Crystal	Space group	Method	Crystal density [g/cc]	Cohesive energy [eV atom⁻¹]
BaCu2S4Si	I-42m, #121	r²SCAN+rVV10	4.27	4.50